Calculations on SiMe3F adsorbed on Si(100)-(2×1), with one OH and one H on each dimer, and every OH on the same side of the row (adsorbed as the whole molecule, 0.85 per square nanometre) with r2SCAN+rVV10 yield a surface deformation energy of 0.07 eV, a ΔE_def of the adsorbate of 0.02 eV, an E_int between the deformed adsorbate and surface of -0.53 eV and an adsorption energy contribution from nonlocal vdW correlation of -0.25 eV.
Calculations on HCOOH adsorbed on amorphous Si2N2O with 1.7 NH2, 3.4 OH and 3.4 NH per nm² (coverage 0.85 per nm², intact) with r2SCAN+rVV10 (remark: one small patch, and a learned potential made the glass; the surface is metastable, as it has a lower form) yield a surface deformation energy of 0.16 eV, a ΔE_def of the adsorbate of 0.19 eV, an E_int between the deformed adsorbate and surface of -1.31 eV, an adsorption energy contribution from nonlocal vdW correlation of -0.20 eV, a ΔZPE of adsorption of 0.02 eV and a highest adsorbate harmonic frequency of 3015 cm^-1.